First-principles data

When Ni<sub>6</sub>MgAs<sub>4</sub> (space group P-6m2, No. 187) is calculated with PET-OMat-S (machine-learned potential), the V/N is 13.7 Å^3/atom. When VCo (space group Pm-3m, No. 221) (+1% uniaxial strain along [110]) is calculated with LAK, the V/N is 12.8 Å^3/atom. We ran GGA-PBEsol on Ag<sub>3</sub>LaSb<sub>2</sub> (space group P-3m1, No. 164) and found that its V/N is 22.7 Å^3/atom. When Ba3Sr3Zn2CdIn3 (space group Imm2) is calculated with GGA-PBEsol, the V/N is 32.9 Å^3/atom. When Zn<sub>2</sub>AuMgGe (space group I4mm, No. 107) is calculated with GGA-PBEsol, the V/N is 17.4 Å^3/atom. When ZrSSe (space group R3m, No. 160) is calculated with optB88-vdW, the V/N is 24.4 Å^3/atom. We ran MS2 on Sc2HfPd (space group P4/mmm) and found that its V/N is 20.2 Å^3/atom. When γ-Nb<sub>4</sub>N<sub>3</sub> (space group I4/mmm, No. 139) (-0.75% uniaxial strain along [110]) is calculated with GGA-PBEsol, the V/N is 11.6 Å^3/atom. When scheelite-type barium tungstate (space group I4<sub>1</sub>/a, No. 88) (started as I41/a) is calculated with r²SCAN, the V/N is 16.9 Å^3/atom. When MnRbTe<sub>2</sub> (space group I-4m2, No. 119) is calculated with SCAN+rVV10, the V/N is 34.3 Å^3/atom. We ran SOGGA on ordered Hg<sub>0.4</sub>Zn<sub>0.6</sub>Se<sub>0.8</sub>Te<sub>0.2</sub> (space group R3m, No. 160) and found that its V/N is 25.8 Å^3/atom. When Pt<sub>3</sub>S<sub>2</sub>Se<sub>2</sub>Te<sub>2</sub> (space group P3m1, No. 156) is calculated with rev-vdW-DF2, the V/N is 20.9 Å^3/atom.